Q: What does r2SCAN+rVV10 give for Ruddlesden-Popper Sr3Ti2O7 with 2 La for Sr and 2 Al for Ti in 2 formula units (lowest arrangement found, stress-free, space group Cmcm) (remark: not checked against measurements)?
A: The CN_eff(La) is 12.0, the greatest distance of any La atom from its ideal site is 0.01 Å, the avg. bond distance for Al is 1.901 Å, the shortest Al bond length is 1.892 Å, the CN_eff(Al) is 6 and the greatest distance of any Al atom from its ideal site is 0.05 Å.

Task: estimate the r2SCAN+rVV10 result for lanthanum and silicon co-doped monoclinic HfO2 (P21/c) on 6.25% and 3.12% of cation sites respectively, with 1.56% of O sites vacant for charge compensation (no applied stress, one SQS realization with cell contents Hf29La2SiO63).
Answer: CN_eff(La) 6.5, mean bond length of lanthanum atoms 2.364 Å, CN_eff(Hf) 6.5, mean bond length of hafnium atoms 2.120 Å, CN_eff(Si) 4.0 and mean bond length of silicon atoms 1.668 Å

Task: estimate the r2SCAN+rVV10 result for ZrO2:La (Pca2₁, La on 6.25% of cation sites, 1.56% of O sites vacant for charge balance), dopants filling adjacent (010) cation planes in turn (Zr30La2O63 supercell, zero stress).
Answer: CN_eff(La) 6.9, mean bond length of lanthanum atoms 2.409 Å, CN_eff(Zr) 6.6, mean bond length of zirconium atoms 2.144 Å, CN_eff(O) 3.3 and mean bond length of oxygen atoms 2.148 Å

Task: estimate the r2SCAN+rVV10 result for antipolar orthorhombic (Pbca) HfO2 with La on 6.25% of the cation sites and compensating vacancies on 1.56% of the O sites, with the dopants filling adjacent cation planes in turn, normal to the polar phase's c axis (stress-free, Hf30La2O63 cell).
Answer: CN_eff(La) 6.0, mean bond length of lanthanum atoms 2.357 Å, CN_eff(Hf) 6.8, mean bond length of hafnium atoms 2.135 Å, CN_eff(O) 3.4 and mean bond length of oxygen atoms 2.139 Å

Q: What does r2SCAN+rVV10 give for t-phase Hf0.5Zr0.5O2 (P42/nmc) with 6.25% La (cation-site basis) and 1.56% compensating O vacancies (O-site basis) (polar-phase (111) in-plane lattice, ε∥ = -2%, this phase in its lowest-energy epitaxial orientation, single quasirandom Hf15Zr15La2O63 supercell) (remark: the tetragonal cell is distorted, and is tetragonal only on average)?
A: The CN_eff(La) is 7.4, the mean bond length of lanthanum atoms is 2.435 Å, the CN_eff(Hf) is 6.5, the mean bond length of hafnium atoms is 2.127 Å, the CN_eff(Zr) is 6.4 and the mean bond length of zirconium atoms is 2.134 Å.

Q: What does r2SCAN+rVV10 give for antipolar orthorhombic (Pbca) HfO2 doped with 6.25 cat.% La, charge-compensated by oxygen vacancies on 1.56% of the O sites (no applied stress, one SQS realization with cell contents Hf30La2O63)?
A: The CN_eff(La) is 6.5, the mean bond length of lanthanum atoms is 2.384 Å, the CN_eff(Hf) is 6.7, the mean bond length of hafnium atoms is 2.133 Å, the CN_eff(O) is 3.4 and the mean bond length of oxygen atoms is 2.137 Å.

Task: estimate the r2SCAN+rVV10 result for perovskite SrTiO3 with 1 La for Sr and 1 Al for Ti in 4 formula units (lowest arrangement found, (111) film at -2% biaxial strain, space group P1) (remark: not checked against measurements; for one orientation of the dopants).
Answer: CN_eff(La) 10.8, greatest distance of any La atom from its ideal site 0.09 Å, avg. bond distance for Ti 1.933 Å, shortest Ti bond length 1.908 Å, CN_eff(Ti) 6 and greatest distance of any Ti atom from its ideal site 0.03 Å

Q: What does r2SCAN+rVV10 give for tetragonal HfO2 (P42/nmc) whose cation sites are 6.25% La and 6.25% Sc and whose O sites are 3.12% vacant for charge compensation (no applied stress, one SQS realization with cell contents Hf28La2Sc2O62) (remark: the tetragonal cell is distorted, and is tetragonal only on average)?
A: The CN_eff(La) is 7.2, the mean bond length of lanthanum atoms is 2.450 Å, the CN_eff(Hf) is 6.7, the mean bond length of hafnium atoms is 2.136 Å, the CN_eff(Sc) is 6.3 and the mean bond length of scandium atoms is 2.133 Å.

Q: What does r2SCAN+rVV10 give for monoclinic P21/c HfO2 co-doped with La (6.25%) and Ta (6.25%) on the cation sublattice (polar-phase (001) in-plane lattice, ε∥ = -2%, this phase in its lowest-energy epitaxial orientation, single quasirandom Hf28La2Ta2O64 supercell)?
A: The CN_eff(La) is 6.6, the mean bond length of lanthanum atoms is 2.324 Å, the CN_eff(Hf) is 6.6, the mean bond length of hafnium atoms is 2.110 Å, the CN_eff(Ta) is 6.3 and the mean bond length of tantalum atoms is 2.025 Å.

Q: What does r2SCAN+rVV10 give for antipolar orthorhombic HfO2 (space group Pbca) in which lanthanum substitutes for 3.12% of the cations and fluorine for 1.56% of the anions (no applied stress, one SQS realization with cell contents Hf31LaO63F)?
A: The CN_eff(La) is 6.8, the mean bond length of lanthanum atoms is 2.358 Å, the CN_eff(Hf) is 6.8, the mean bond length of hafnium atoms is 2.136 Å, the CN_eff(O) is 3.4 and the mean bond length of oxygen atoms is 2.136 Å.

Task: estimate the r2SCAN+rVV10 result for HfO2 (polar orthorhombic, No. 29) doped with La and Nb on 3.12% and 3.12% of the cation sites respectively (no applied stress, one SQS realization with cell contents Hf30LaNbO64).
Answer: CN_eff(La) 6.8, mean bond length of lanthanum atoms 2.360 Å, CN_eff(Hf) 6.7, mean bond length of hafnium atoms 2.132 Å, CN_eff(Nb) 6.4 and mean bond length of niobium atoms 2.047 Å

Q: What does r2SCAN+rVV10 give for perovskite SrTiO3:La,Sc (4 La_Sr + 4 Sc_Ti per 8 f.u.) (one special quasirandom structure, stress-free, space group P1) (remark: not checked against measurements)?
A: The CN_eff(La) is 7.9, the greatest distance of any La atom from its ideal site is 0.22 Å, the avg. bond distance for Ti is 1.955 Å, the shortest Ti bond length is 1.891 Å, the CN_eff(Ti) is 5.7 and the greatest distance of any Ti atom from its ideal site is 0.11 Å.

Q: What does r2SCAN+rVV10 give for ZrO2:La (Pca2₁, 12.5% cation-site substitution, 3.12% of O sites vacant for charge balance) ((001) film, εxx = εyy = +2%, single SQS cell (Zr28La4O62)) (remark: the polar phase is strongly distorted)?
A: The CN_eff(La) is 7.2, the mean bond length of lanthanum atoms is 2.443 Å, the CN_eff(Zr) is 6.3, the mean bond length of zirconium atoms is 2.151 Å, the CN_eff(O) is 3.2 and the mean bond length of oxygen atoms is 2.168 Å.

Task: estimate the r2SCAN+rVV10 result for ZrO2 (polar orthorhombic, No. 29) doped with La and Nb on 6.25% and 6.25% of the cation sites respectively (no applied stress, one SQS realization with cell contents Zr28La2Nb2O64).
Answer: CN_eff(La) 6.8, mean bond length of lanthanum atoms 2.375 Å, CN_eff(Zr) 6.7, mean bond length of zirconium atoms 2.147 Å, CN_eff(Nb) 6.3 and mean bond length of niobium atoms 2.039 Å

Task: estimate the r2SCAN+rVV10 result for t-phase HfO2 (space group P42/nmc) with 3.12 cation% La and 3.12 cation% Ta (no applied stress, one SQS realization with cell contents Hf30LaTaO64) (remark: the tetragonal cell is distorted, and is tetragonal only on average).
Answer: CN_eff(La) 7.8, mean bond length of lanthanum atoms 2.403 Å, CN_eff(Hf) 6.5, mean bond length of hafnium atoms 2.131 Å, CN_eff(Ta) 5.6 and mean bond length of tantalum atoms 1.996 Å

Q: What does r2SCAN+rVV10 give for a SrTiO3/LaAlO3 superlattice (perovskite structure, (111) orientation) (2 and 2 cation planes in turn, stress-free, space group R3) (remark: not checked against measurements; functionals give different space groups)?
A: The CN_eff(La) is 11.1, the greatest distance of any La atom from its ideal site is 0.04 Å, the avg. bond distance for Ti is 1.940 Å, the shortest Ti bond length is 1.902 Å, the CN_eff(Ti) is 5.9 and the greatest distance of any Ti atom from its ideal site is 0.10 Å.

Q: What does r2SCAN+rVV10 give for tetragonal (P42/nmc) Hf0.5Zr0.5O2 with La on 3.12% of the cation sites, Ga on 3.12% of the cation sites and compensating vacancies on 1.56% of the O sites (stress-free, one quasi-random Hf15Zr15LaGaO63 cell)?
A: The CN_eff(La) is 7.7, the mean bond length of lanthanum atoms is 2.443 Å, the CN_eff(Hf) is 6.6, the mean bond length of hafnium atoms is 2.138 Å, the CN_eff(Zr) is 6.5 and the mean bond length of zirconium atoms is 2.145 Å.

Q: What does r2SCAN+rVV10 give for ZrO2 (polar orthorhombic, No. 29) doped with La and Ta on 6.25% and 6.25% of the cation sites respectively ((001) film, εxx = εyy = +2%, single SQS cell (Zr28La2Ta2O64))?
A: The CN_eff(La) is 6.9, the mean bond length of lanthanum atoms is 2.398 Å, the CN_eff(Zr) is 6.5, the mean bond length of zirconium atoms is 2.154 Å, the CN_eff(Ta) is 6.0 and the mean bond length of tantalum atoms is 2.033 Å.

Q: What does r2SCAN+rVV10 give for t-phase ZrO2 (space group P42/nmc) with 6.25 cation% La and 3.12 cation% Mo (no applied stress, one SQS realization with cell contents Zr29La2MoO64)?
A: The CN_eff(La) is 7.9, the mean bond length of lanthanum atoms is 2.415 Å, the CN_eff(Zr) is 6.7, the mean bond length of zirconium atoms is 2.155 Å, the CN_eff(Mo) is 4.1 and the mean bond length of molybdenum atoms is 1.805 Å.

Task: estimate the r2SCAN+rVV10 result for antipolar orthorhombic HfO2 (space group Pbca) in which lanthanum substitutes for 12.5% of the cations and fluorine for 6.25% of the anions (no applied stress, one SQS realization with cell contents Hf28La4O60F4).
Answer: CN_eff(La) 7.0, mean bond length of lanthanum atoms 2.387 Å, CN_eff(Hf) 6.7, mean bond length of hafnium atoms 2.137 Å, CN_eff(O) 3.3 and mean bond length of oxygen atoms 2.146 Å

Task: estimate the r2SCAN+rVV10 result for tetragonal (P42/nmc) HfO2 with La on 6.25% of the cation sites, Ce on 3.12% of the cation sites and compensating vacancies on 1.56% of the O sites (stress-free, one quasi-random Hf29La2CeO63 cell) (remark: the tetragonal cell is distorted, and is tetragonal only on average).
Answer: CN_eff(La) 7.9, mean bond length of lanthanum atoms 2.443 Å, CN_eff(Hf) 6.7, mean bond length of hafnium atoms 2.136 Å, CN_eff(Ce) 7.5 and mean bond length of cerium atoms 2.333 Å

Q: What does r2SCAN+rVV10 give for tetragonal ZrO2 (P42/nmc) whose cation sites are 6.25% La and 3.12% Ce and whose O sites are 1.56% vacant for charge compensation (no applied stress, one SQS realization with cell contents Zr29La2CeO63)?
A: The CN_eff(La) is 7.9, the mean bond length of lanthanum atoms is 2.428 Å, the CN_eff(Zr) is 6.7, the mean bond length of zirconium atoms is 2.155 Å, the CN_eff(Ce) is 7.7 and the mean bond length of cerium atoms is 2.319 Å.

Q: What does r2SCAN+rVV10 give for t-phase Hf0.5Zr0.5O2 (space group P42/nmc) with 6.25 cation% La and 6.25 cation% P (no applied stress, one SQS realization with cell contents Hf14Zr14La2P2O64) (remark: the tetragonal cell is distorted, and is tetragonal only on average)?
A: The CN_eff(La) is 7.7, the mean bond length of lanthanum atoms is 2.424 Å, the CN_eff(Hf) is 6.2, the mean bond length of hafnium atoms is 2.118 Å, the CN_eff(Zr) is 6.4 and the mean bond length of zirconium atoms is 2.140 Å.

Q: What does r2SCAN+rVV10 give for tetragonal (P42/nmc) HfO2 with La on 6.25% of the cation sites, Gd on 6.25% of the cation sites and compensating vacancies on 3.12% of the O sites (stress-free, one quasi-random Hf28La2Gd2O62 cell) (remark: the tetragonal cell is distorted, and is tetragonal only on average)?
A: The CN_eff(La) is 7.7, the mean bond length of lanthanum atoms is 2.440 Å, the CN_eff(Hf) is 6.7, the mean bond length of hafnium atoms is 2.138 Å, the CN_eff(Gd) is 7.0 and the mean bond length of gadolinium atoms is 2.336 Å.